DFT results

Q: What does HSE06 give for Fe_i migration in cubic Y2O3 (Ia-3) (path: the lowest for long-range travel, charge 0) (remark: not checked against measurements)?
A: The activation energy for migration is 0.94 eV.

Task: estimate the PBEsol result for diffusion of the pair of substitutional Mg and a vacancy on Ru sites along the Σ3 (112)[1-10] symmetric tilt grain boundary in CsCl-type RuAl (remark: not checked against measurements).
Answer: [1-10] migration barrier 2.69 eV, [11-1] migration barrier 3.75 eV, lowest-direction migration energy relative to bulk 0.23 eV and migration barrier in the easiest direction minus the bulk's, plus the segregation energy -0.75 eV

Task: estimate the RPBE on r²SCAN geometries result for Sb diffusion by exchange with a vacancy in WC (P-6m2) (substitutional on the W site, paired with V_W) (remark: not checked against measurements; activation energies built on it missed their lab check).
Answer: in-plane migration barrier, (001) plane 4.02 eV, upper bound on the migration barrier for three-dimensional diffusion 4.05 eV and highest transition-state energy among the impurity hops, referenced to the ground-state impurity–vacancy complex 1.02 eV

Task: estimate the optB86b-vdW on r²SCAN geometries result for Mn diffusion by exchange with a vacancy in ZrB2 (P6/mmm) (substitutional on the Zr site, paired with V_Zr) (remark: not checked against measurements; activation energies built on it missed their lab check).
Answer: in-plane migration barrier, (001) plane 4.89 eV and highest transition-state energy among the impurity hops, referenced to the ground-state impurity–vacancy complex 2.41 eV

Task: estimate the r2SCAN result for Cd diffusion by exchange with a vacancy in Au (Fm-3m) (substitutional on the Au site, paired with V_Au) (remark: not checked against measurements).
Answer: activation energy for migration in three dimensions 0.47 eV, highest transition-state energy among the impurity hops, referenced to the ground-state impurity–vacancy complex 0.38 eV and solute–vacancy binding enthalpy at 0 K (positive when the pair is bound) 0.03 eV

Task: estimate the r2SCAN result for Pt migration by the vacancy mechanism in Ni2Al3 (P-3m1) (on Ni's site, paired with a vacancy of Ni) (remark: not checked against measurements; activation energies built on it missed their lab check).
Answer: in-plane migration barrier, (001) plane 2.86 eV, upper bound on the migration barrier for three-dimensional diffusion 3.03 eV and highest transition-state energy among the impurity hops, referenced to the ground-state impurity–vacancy complex 2.86 eV

Q: What does r2SCAN give for Hf diffusion by exchange with a vacancy in TiB2 (P6/mmm) (substitutional on the Ti site, paired with V_Ti) (remark: not checked against measurements; activation energies built on it missed their lab check)?
A: The in-plane migration barrier, (001) plane is 6.65 eV, the upper bound on the migration barrier for three-dimensional diffusion is 10.93 eV and the highest transition-state energy among the impurity hops, referenced to the ground-state impurity–vacancy complex is 6.65 eV.

Task: estimate the r2SCAN result for K migration by the vacancy mechanism in NbN (P-6m2) (on Nb's site, paired with a vacancy of Nb) (remark: not checked against measurements; a structure wasn't relaxed in its final electronic state; activation energies built on it missed their lab check).
Answer: in-plane migration barrier, (001) plane 3.07 eV, upper bound on the migration barrier for three-dimensional diffusion 3.46 eV and highest transition-state energy among the impurity hops, referenced to the ground-state impurity–vacancy complex 0.33 eV

Task: estimate the r2SCAN result for diffusion of the interstitial O along the (114)[1-10] symmetric tilt grain boundary in C11b WSi2 (remark: not checked against measurements).
Answer: [1-10] migration barrier 1.98 eV, [22-1] migration barrier 2.07 eV, lowest-direction migration energy relative to bulk 1.03 eV and migration barrier in the easiest direction minus the bulk's, plus the segregation energy -1.83 eV

Task: estimate the PBEsol on r²SCAN geometries result for Au migration by the vacancy mechanism in NbB2 (P6/mmm) (on Nb's site, paired with a vacancy of Nb) (remark: not checked against measurements; activation energies built on it missed their lab check).
Answer: in-plane migration barrier, (001) plane 5.92 eV, upper bound on the migration barrier for three-dimensional diffusion 8.25 eV and highest transition-state energy among the impurity hops, referenced to the ground-state impurity–vacancy complex 5.92 eV

Q: What does optB86b-vdW on r²SCAN geometries give for Sc migration by the vacancy mechanism in Ti2CN (I41/amd) (an ordered alloy, on Ti's site, paired with a vacancy of Ti) (remark: not checked against measurements; activation energies built on it missed their lab check)?
A: The activation energy for migration in three dimensions is 4.51 eV and the highest transition-state energy among the impurity hops, referenced to the ground-state impurity–vacancy complex is 4.36 eV.

Q: What does PBEsol give for Zn-vacancy-assisted migration of Zn-site Sc in wurtzite ZnO (path: the lowest for long-range travel within one plane, charge -1) (remark: not checked against measurements)?
A: The activation energy for migration is 1.15 eV.